Formula; Space group; Theory; Result
tetragonal CaNiRuGe2; #119; PBEsol; "C33 167.9 GPa; C44 62.40 GPa; Poisson's ratio (Voigt–Reuss–Hill average) 0.266; polycrystalline longitudinal elastic wave velocity vl 5.319 km s⁻¹; transverse wave speed cT in a polycrystalline solid 3.005 km s⁻¹; θD from elastic constants 388.5 K"
rhombohedral Hf2WAl3; #166; HSE06; "C33 291.2 GPa; C44 121.6 GPa; Poisson's ratio (Voigt–Reuss–Hill average) 0.222; polycrystalline longitudinal elastic wave velocity vl 5.469 km s⁻¹; transverse wave speed cT in a polycrystalline solid 3.270 km s⁻¹; θD from elastic constants 415.1 K"
tetragonal Mg2GeSiAs4; #82; PBEsol; "C33 67.12 GPa; C44 38.57 GPa; frequency of the highest optical mode at Γ in the computed cell 381.4 cm⁻¹; Poisson's ratio (Voigt–Reuss–Hill average) 0.310; polycrystalline longitudinal elastic wave velocity vl 4.926 km s⁻¹; transverse wave speed cT in a polycrystalline solid 2.584 km s⁻¹"
CaNiPN; P4/nmm; PBEsol; "C33 275.6 GPa; C44 77.39 GPa; Poisson's ratio (Voigt–Reuss–Hill average) 0.275; polycrystalline longitudinal elastic wave velocity vl 7.021 km s⁻¹; transverse wave speed cT in a polycrystalline solid 3.909 km s⁻¹; θD from elastic constants 547.9 K"
hexagonal CaPd3Au2; #191; PBEsol; "C33 278.8 GPa; C44 47.02 GPa; Poisson's ratio (Voigt–Reuss–Hill average) 0.322"
tetragonal LaY4Au5; #123; PBEsol; "C33 129.8 GPa; C44 31.96 GPa; Poisson's ratio (Voigt–Reuss–Hill average) 0.343; polycrystalline longitudinal elastic wave velocity vl 3.550 km s⁻¹; transverse wave speed cT in a polycrystalline solid 1.737 km s⁻¹; θD from elastic constants 204.3 K"
tetragonal TaRh4; #139; r2SCAN; "C33 422.8 GPa; C44 158.4 GPa; Poisson's ratio (Voigt–Reuss–Hill average) 0.295; polycrystalline longitudinal elastic wave velocity vl 5.614 km s⁻¹; transverse wave speed cT in a polycrystalline solid 3.025 km s⁻¹; θD from elastic constants 412.2 K"
tetragonal ZrTiCu; #129; PBEsol; "C33 212.3 GPa; C44 47.77 GPa; Poisson's ratio (Voigt–Reuss–Hill average) 0.343; polycrystalline longitudinal elastic wave velocity vl 5.157 km s⁻¹; transverse wave speed cT in a polycrystalline solid 2.521 km s⁻¹; θD from elastic constants 329.2 K"
tetragonal NbW2Ge2Si4; #107; PBEsol; "C33 452.0 GPa; C44 193.9 GPa; Poisson's ratio (Voigt–Reuss–Hill average) 0.179; polycrystalline longitudinal elastic wave velocity vl 6.726 km s⁻¹; transverse wave speed cT in a polycrystalline solid 4.207 km s⁻¹; θD from elastic constants 569.8 K"
tetragonal LaTiPt2Zn; #119; PBEsol; "C33 189.1 GPa; C44 17.70 GPa; Poisson's ratio (Voigt–Reuss–Hill average) 0.441"
tetragonal Be2SnGeP4; #82; r2SCAN; "C33 147.6 GPa; C44 74.29 GPa; Poisson's ratio (Voigt–Reuss–Hill average) 0.209; polycrystalline longitudinal elastic wave velocity vl 6.724 km s⁻¹; transverse wave speed cT in a polycrystalline solid 4.077 km s⁻¹; θD from elastic constants 505.2 K"
tetragonal MgLa2N2; #139; PBEsol; "C33 133.3 GPa; C44 63.55 GPa; Poisson's ratio (Voigt–Reuss–Hill average) 0.245; polycrystalline longitudinal elastic wave velocity vl 5.386 km s⁻¹; transverse wave speed cT in a polycrystalline solid 3.128 km s⁻¹; θD from elastic constants 388.0 K"
Cs3Ag3P2; R-3m; PBEsol; "C33 45.08 GPa; C44 9.21 GPa; Poisson's ratio (Voigt–Reuss–Hill average) 0.340; polycrystalline longitudinal elastic wave velocity vl 2.550 km s⁻¹; transverse wave speed cT in a polycrystalline solid 1.255 km s⁻¹; θD from elastic constants 134.6 K"
tetragonal Ti2Mo2Rh; #139; PBEsol; "C33 373.1 GPa; C44 90.37 GPa; Poisson's ratio (Voigt–Reuss–Hill average) 0.303; polycrystalline longitudinal elastic wave velocity vl 6.353 km s⁻¹; transverse wave speed cT in a polycrystalline solid 3.374 km s⁻¹; θD from elastic constants 455.7 K"
rhombohedral LaRu2NiGa4; #166; PBEsol; "C33 159.2 GPa; C44 58.50 GPa; Poisson's ratio (Voigt–Reuss–Hill average) 0.314; polycrystalline longitudinal elastic wave velocity vl 4.799 km s⁻¹; transverse wave speed cT in a polycrystalline solid 2.499 km s⁻¹; θD from elastic constants 326.6 K"
Y2RuIn3; P63/mmc; PBEsol; "C33 193.4 GPa; C44 64.54 GPa; Poisson's ratio (Voigt–Reuss–Hill average) 0.278; polycrystalline longitudinal elastic wave velocity vl 4.499 km s⁻¹; transverse wave speed cT in a polycrystalline solid 2.496 km s⁻¹; θD from elastic constants 296.2 K"
rhombohedral NiSnSb; #166; PBEsol; "C33 102.2 GPa; C44 37.55 GPa; Poisson's ratio (Voigt–Reuss–Hill average) 0.415"
Nb3WCN3; P3m1; PBEsol; "C33 822.8 GPa; C44 242.4 GPa; Poisson's ratio (Voigt–Reuss–Hill average) 0.229; polycrystalline longitudinal elastic wave velocity vl 8.059 km s⁻¹; transverse wave speed cT in a polycrystalline solid 4.777 km s⁻¹; θD from elastic constants 717.4 K"
PtNi2Cu3Al6; I4mm; HSE06; "C33 193.0 GPa; C44 101.8 GPa; Poisson's ratio (Voigt–Reuss–Hill average) 0.305"
tetragonal Y4Ir3Au; #123; HISS; "C33 216.5 GPa; C44 63.09 GPa; Poisson's ratio (Voigt–Reuss–Hill average) 0.285"
tetragonal Pd2ZrSi2; #139; PBEsol; "C33 280.9 GPa; C44 65.98 GPa; Poisson's ratio (Voigt–Reuss–Hill average) 0.347; polycrystalline longitudinal elastic wave velocity vl 5.763 km s⁻¹; transverse wave speed cT in a polycrystalline solid 2.786 km s⁻¹; θD from elastic constants 373.6 K"
tetragonal Hf3Pd5; #123; PBEsol; "C33 290.1 GPa; C44 58.84 GPa; Poisson's ratio (Voigt–Reuss–Hill average) 0.355"
tetragonal Hf2Ni2AlSb; #122; PBEsol; "C33 259.5 GPa; C44 79.89 GPa; Poisson's ratio (Voigt–Reuss–Hill average) 0.250; polycrystalline longitudinal elastic wave velocity vl 5.081 km s⁻¹; transverse wave speed cT in a polycrystalline solid 2.934 km s⁻¹; θD from elastic constants 373.0 K"
MgScGa; P-62m; PBEsol; "C33 122.6 GPa; C44 70.83 GPa; Poisson's ratio (Voigt–Reuss–Hill average) 0.193; polycrystalline longitudinal elastic wave velocity vl 5.982 km s⁻¹; transverse wave speed cT in a polycrystalline solid 3.691 km s⁻¹; θD from elastic constants 450.3 K"